First-principles data

hexagonal ZnTiV2N2 (space group P6_3/mmc, no. 194)
functional: r2SCAN
formation energy: -1.16 eV/atom

tetragonal AcVO4 (space group I4_1/amd, no. 141)
functional: r2SCAN
formation energy: -3.29 eV/atom